Calculations on Sn₂PdNiZr₂ [Pm] with r²SCAN yield an electron effective mass mn* (density of states) of 0.67 m_e, an effective conduction band density of states (300 K) of 1.4e+19 cm⁻³, a gap to the next-higher conduction band of 0.17 eV, a hole effective mass mh* of 1.1 m_e, a valence-band density-of-states effective mass of 1.9 m_e and a Nv at 300 K of 6.7e+19 cm⁻³.
With r²SCAN+rVV10, we obtain for Fr₂NaCmCl₆ [Fm3̄m] an electron effective mass mn* (density of states) of 18 m_e, an effective conduction band density of states (300 K) of 1.9e+21 cm⁻³, a splitting between the lowest CB and the next like-spin CB of 0.14 eV, an absolute energy difference between the majority- and minority-spin conduction band edges of 1.07 eV, a hole effective mass mh* of 4.1 m_e and a valence-band density-of-states effective mass of 6.1 m_e.
Calculations on TiRaF₆ [R3̄m] with r²SCAN yield an electron effective mass mn* (density of states) of 17 m_e, an effective conduction band density of states (300 K) of 1.7e+21 cm⁻³, a gap to the next-higher conduction band of 0.00 eV, a hole effective mass mh* of 3.6 m_e, a valence-band density-of-states effective mass of 4.2 m_e and a Nv at 300 K of 2.1e+20 cm⁻³.
With r²SCAN+U, we obtain for BaCoP₂O₈ [C2/m] an electron effective mass mn* (density of states) of 6.8 m_e, an effective conduction band density of states (300 K) of 4.5e+20 cm⁻³, a splitting between the lowest CB and the next like-spin CB of 0.59 eV, a hole effective mass mh* of 2.3 m_e, a valence-band density-of-states effective mass of 2.9 m_e and a Nv at 300 K of 1.3e+20 cm⁻³.
Calculations on Ba₄OSe₂S [Imma] with r²SCAN+rVV10 yield an electron effective mass mn* (density of states) of 0.55 m_e, an effective conduction band density of states (300 K) of 1e+19 cm⁻³, a gap to the next-higher conduction band of 0.06 eV, a hole effective mass mh* of 1.1 m_e, a valence-band density-of-states effective mass of 1.5 m_e and a Nv at 300 K of 4.6e+19 cm⁻³.
With r²SCAN+U, we obtain for Sr2UF8 [C2/m] an electron effective mass mn* (density of states) of 32 m_e, an effective conduction band density of states (300 K) of 4.6e+21 cm⁻³, a splitting between the lowest CB and the next like-spin CB of 0.11 eV, a valence-band density-of-states effective mass of 41 m_e, a Nv at 300 K of 6.6e+21 cm⁻³ and an energy separation to the next valence band of the same spin of 0.04 eV.
Calculations on KCdP3O9 [P-6c2] with r²SCAN yield an electron effective mass mn* (density of states) of 0.53 m_e, an effective conduction band density of states (300 K) of 9.8e+18 cm⁻³, a gap to the next-higher conduction band of 1.45 eV, a hole effective mass mh* of 4.6 m_e, a valence-band density-of-states effective mass of 8.5 m_e and a Nv at 300 K of 6.3e+20 cm⁻³.
With r²SCAN+U, we obtain for VAc₂CaO₆ [P2₁/c] an electron effective mass mn* (density of states) of 4.2 m_e, an effective conduction band density of states (300 K) of 2.1e+20 cm⁻³, a splitting between the lowest CB and the next like-spin CB of 0.01 eV, a hole effective mass mh* of 10 m_e, a valence-band density-of-states effective mass of 9.4 m_e and a Nv at 300 K of 7.2e+20 cm⁻³.